DFT results

Formula; Space group; Case; Functional; Remark; Relaxation volume for q = +3, E_F at the VBM [Å^3]; Charge-state +3 relaxation volume, Fermi level pinned to the conduction band edge [Å^3]
hexagonal La2O3; P-3m1; Hf on La's site next to N on O's site, in its lowest form at each charge; DFT-HSE06; "an unsure charge correction; not checked against measurements"; 4.3; 6.8